Simulation summary

Task: estimate the r2SCAN+rVV10 result for a surface Mo atom (bonded to 10 Mo, and to C of the adsorbate; level with the adsorbate-free surface's top heavy atom) beside intact adsorbed Mo(C6H6)2 on clean Mo(110) (θ = 0.89 nm⁻²) (remark: partly dissociated, with a bond stretched by over 18%; at best metastable, as a reacted form is lower).
Answer: minimum bond distance r_min(Mo–Mo) 2.64 Å, longest Mo–Mo bond length 3.20 Å and bond length between surface Mo and adsorbate C 2.42 Å